Calculated properties

r2SCAN+rVV10, against HSE06's band edges gives the hydrogen interstitial (H(i)) in monoclinic AgCuSiSe3 (Cc, no. 9) a donor ionization energy ΔED from the conduction band edge of 0.79 eV, a defect acceptor level above the valence band edge of 0.56 eV, a deepest defect transition level, from the nearer of the VBM and CBM of 0.56 eV and a H⁺ interstitial formation energy at the valence band edge of 0.91 eV. r2SCAN, against HSE06's band edges predicts that the copper interstitial (Cu(i)) in β-HfB2O5 has a donor ionization energy ΔED from the conduction band edge of 0.03 eV and a deepest defect transition level, from the nearer of the VBM and CBM of 3.01 eV. r2SCAN+rVV10, against HSE06's band edges predicts that the hydrogen interstitial (H(i)) in orthorhombic Ga5As3S3 (Pmm2, no. 25) has a donor ionization energy ΔED from the conduction band edge of 0.33 eV, a defect acceptor level above the valence band edge of 1.42 eV, a deepest defect transition level, from the nearer of the VBM and CBM of 0.33 eV and a H⁺ interstitial formation energy at the valence band edge of 0.02 eV. r2SCAN, against HSE06's band edges predicts that the copper interstitial (Cu(i)) in tetragonal Lu2Ge2O7 (P41212, no. 92) has a donor ionization energy ΔED from the conduction band edge of 1.40 eV, a deepest defect transition level, from the nearer of the VBM and CBM of 2.27 eV and a defect acceptor level above the valence band edge of 4.24 eV. r2SCAN, against HSE06's band edges gives N on O's site in MgC2O4 (P21/c) a donor ionization energy ΔED from the conduction band edge of 2.65 eV, a defect acceptor level above the valence band edge of 2.65 eV and a deepest-level depth for N of 2.65 eV. r2SCAN+rVV10, against HSE06's band edges gives P on S's site in LiZn2AlS4 (Pc) a donor ionization energy ΔED from the conduction band edge of 3.73 eV, a defect acceptor level above the valence band edge of 1.72 eV, a deepest defect transition level, from the nearer of the VBM and CBM of 1.72 eV, a photon energy at the acceptor emission maximum of 1.87 eV and a classical barrier for nonradiative carrier capture of 1.46 eV. r2SCAN+rVV10, against HSE06's band edges gives a phosphorus-for-sulfur substitution (P(S)) in triclinic silver aluminum sulfide (Ag3Al5S9) (P1, no. 1) a donor ionization energy ΔED from the conduction band edge of 2.68 eV, a dopant acceptor level above the VBM of 1.22 eV and a deepest defect transition level, from the nearer of the VBM and CBM of 1.22 eV. r2SCAN, against HSE06's band edges predicts that a boron-for-silicon substitution (B(Si)) in orthorhombic Ac3Si6N11 (Pmmn, no. 59) has a donor ionization energy ΔED from the conduction band edge of 3.18 eV, a deepest defect transition level, from the nearer of the VBM and CBM of 0.87 eV and a B acceptor level above the valence band maximum of 0.87 eV. r2SCAN, against HSE06's band edges predicts that the copper interstitial (Cu(i)) in monoclinic Hf3Ge2SiO12 (C2/c, no. 15) has a donor ionization energy ΔED from the conduction band edge of 1.53 eV, a defect acceptor level above the valence band edge of 4.79 eV and a deepest defect transition level, from the nearer of the VBM and CBM of 2.60 eV. r2SCAN+rVV10, against HSE06's band edges gives the hydrogen interstitial (H(i)) in tetragonal Cu2GaBTe4 (I-4, no. 82) a donor ionization energy ΔED from the conduction band edge of 1.49 eV, a defect acceptor level above the valence band edge of 0.05 eV, a deepest defect transition level, from the nearer of the VBM and CBM of 0.05 eV and a H⁺ interstitial formation energy at the valence band edge of 1.54 eV. r2SCAN, against HSE06's band edges predicts that a beryllium-for-aluminum substitution (Be(Al)) in orthorhombic yttrium aluminum nitride (YAl7N8) (Pmc21, no. 26) has a donor ionization energy ΔED from the conduction band edge of 2.94 eV, a defect acceptor level above the valence band edge of 1.47 eV and a deepest defect transition level, from the nearer of the VBM and CBM of 1.47 eV. r2SCAN+rVV10, against HSE06's band edges gives the hydrogen interstitial (H(i)) in monoclinic ordered In0.5Al0.5Sb0.25As0.75 (C2, no. 5) a donor ionization energy ΔED from the conduction band edge of 0.59 eV, a defect acceptor level above the valence band edge of 0.67 eV, a deepest defect transition level, from the nearer of the VBM and CBM of 0.59 eV and a H⁺ interstitial formation energy at the valence band edge of 1.13 eV. r2SCAN, against HSE06's band edges gives N on O's site in BaCa4O5 (R-3m) a donor ionization energy ΔED from the conduction band edge of 2.64 eV, a defect acceptor level above the valence band edge of 2.20 eV and a deepest-level depth for N of 1.54 eV. a hydrogen-like model (on r2SCAN+rVV10's band mass) predicts that the hydrogen interstitial (H(i)) in rhombohedral Y2CBr2 (R-3m, no. 166) (remark: a hydrogen-like estimate) has a donor ionization energy ΔED from the conduction band edge of 0.02 eV and a deepest defect transition level, from the nearer of the VBM and CBM of 0.02 eV. r2SCAN, against HSE06's band edges gives a nitrogen-for-oxygen substitution (N(O)) in tetragonal strontium copper oxide (SrCu2O2) (I41/amd, no. 141) a donor ionization energy ΔED from the conduction band edge of 2.56 eV, a dopant acceptor level above the VBM of 1.40 eV and a deepest defect transition level, from the nearer of the VBM and CBM of 1.40 eV. r2SCAN, against HSE06's band edges gives the argon interstitial (Ar(i)) in orthorhombic YSc2SbO7 (Cmcm, no. 63) a donor ionization energy ΔED from the conduction band edge of 3.63 eV, a defect acceptor level above the valence band edge of 4.14 eV and a deepest defect transition level, from the nearer of the VBM and CBM of 1.71 eV. r2SCAN, against HSE06's band edges predicts that a boron-for-silicon substitution (B(Si)) in monoclinic NaScSi2O6 (C2/c, no. 15) has a donor ionization energy ΔED from the conduction band edge of 6.17 eV. r2SCAN, against HSE06's band edges predicts that interstitial Cu in Al2Si2O7 (C2/c) has a donor ionization energy ΔED from the conduction band edge of 1.88 eV, a defect acceptor level above the valence band edge of 5.31 eV and a deepest defect transition level, from the nearer of the VBM and CBM of 1.88 eV. r2SCAN+rVV10, against HSE06's band edges gives the hydrogen interstitial (H(i)) in wurtzite BAs (P63mc, no. 186) a donor ionization energy ΔED from the conduction band edge of 1.53 eV, a defect acceptor level above the valence band edge of 0.65 eV, a deepest defect transition level, from the nearer of the VBM and CBM of 0.65 eV and a H⁺ interstitial formation energy at the valence band edge of 2.66 eV. a hydrogen-like model (on r2SCAN+rVV10's band mass) predicts that an aluminum-for-zinc substitution (Al(Zn)) in monoclinic magnesium cadmium zinc sulfide (Mg2Cd5Zn2S9) (C2, no. 5) (remark: a hydrogen-like estimate) has a donor ionization energy ΔED from the conduction band edge of 0.04 eV and a deepest defect transition level, from the nearer of the VBM and CBM of 0.04 eV. r2SCAN, against HSE06's band edges predicts that a nitrogen-for-oxygen substitution (N(O)) in delta-SrSiO3 has a donor ionization energy ΔED from the conduction band edge of 5.38 eV, a defect acceptor level above the valence band edge of 2.80 eV and a deepest-level depth for N of 2.80 eV. r2SCAN+rVV10, against HSE06's band edges gives interstitial H in BeGeAs2 (I-42d) a donor ionization energy ΔED from the conduction band edge of 0.37 eV, a defect acceptor level above the valence band edge of 0.91 eV, a deepest defect transition level, from the nearer of the VBM and CBM of 0.37 eV and a H⁺ interstitial formation energy at the valence band edge of 1.52 eV. a hydrogen-like model (on r2SCAN's band mass) predicts that the gold interstitial (Au(i)) in orthorhombic zinc gallium aluminum oxide (ZnGaAlO4) (Imma, no. 74) (remark: a hydrogen-like estimate) has a donor ionization energy ΔED from the conduction band edge of 0.05 eV. r2SCAN, against HSE06's band edges gives the hydrogen interstitial (H(i)) in monoclinic ordered CuHg0.5Zn1.5AlTe4 (C2, no. 5) a donor ionization energy ΔED from the conduction band edge of 0.96 eV, a defect acceptor level above the valence band edge of 0.82 eV, a deepest defect transition level, from the nearer of the VBM and CBM of 0.82 eV and a H⁺ interstitial formation energy at the valence band edge of 1.13 eV. r2SCAN, against HSE06's band edges gives interstitial H in AgCu2TaSe4 (P-42m) a donor ionization energy ΔED from the conduction band edge of 1.38 eV, a defect acceptor level above the valence band edge of 1.22 eV, a deepest defect transition level, from the nearer of the VBM and CBM of 1.14 eV and a H⁺ interstitial formation energy at the valence band edge of 1.25 eV. r2SCAN+rVV10, against HSE06's band edges predicts that the hydrogen interstitial (H(i)) in monoclinic K3GePo3 (C2/c, no. 15) has a donor ionization energy ΔED from the conduction band edge of 0.30 eV, a defect acceptor level above the valence band edge of 1.01 eV and a deepest defect transition level, from the nearer of the VBM and CBM of 0.30 eV. r2SCAN, against HSE06's band edges gives interstitial K in rhombohedral LaAlO3 (R-3c) a donor ionization energy ΔED from the conduction band edge of 0.78 eV and a deepest defect transition level, from the nearer of the VBM and CBM of 0.78 eV. r2SCAN+rVV10, against HSE06's band edges predicts that the hydrogen interstitial (H(i)) in orthorhombic scandium gallium telluride (ScGaTe3) (Cmc21, no. 36) has a donor ionization energy ΔED from the conduction band edge of 0.41 eV, a defect acceptor level above the valence band edge of 0.50 eV, a deepest defect transition level, from the nearer of the VBM and CBM of 0.41 eV and a H⁺ interstitial formation energy at the valence band edge of 1.08 eV. r2SCAN+rVV10, against HSE06's band edges gives Sb on Te's site in CdTe (Pnnm) a donor ionization energy ΔED from the conduction band edge of 1.06 eV, a defect acceptor level above the valence band edge of 0.54 eV, a deepest defect transition level, from the nearer of the VBM and CBM of 0.54 eV, a photon energy at the acceptor emission maximum of 0.88 eV and a classical barrier for nonradiative carrier capture of 0.72 eV. r2SCAN, against HSE06's band edges gives the hydrogen interstitial (H(i)) in orthorhombic ordered In0.25Al0.75Sb (Pmn21, no. 31) a donor ionization energy ΔED from the conduction band edge of 0.92 eV, a deepest defect transition level, from the nearer of the VBM and CBM of 0.46 eV, a defect acceptor level above the valence band edge of 0.46 eV and a H⁺ interstitial formation energy at the valence band edge of 1.46 eV. r2SCAN+rVV10, against HSE06's band edges gives interstitial H in InMo3Re3Te6Se2 (R3) a donor ionization energy ΔED from the conduction band edge of 0.38 eV, a defect acceptor level above the valence band edge of 0.76 eV, a deepest defect transition level, from the nearer of the VBM and CBM of 0.38 eV and a H⁺ interstitial formation energy at the valence band edge of 1.06 eV. r2SCAN, against HSE06's band edges gives interstitial H in LiCuZnTe2 (Cm) a donor ionization energy ΔED from the conduction band edge of 1.17 eV, a defect acceptor level above the valence band edge of 0.42 eV, a deepest defect transition level, from the nearer of the VBM and CBM of 0.42 eV and a formation energy of H_i⁺ at the VBM relative to H2 gas of 1.33 eV.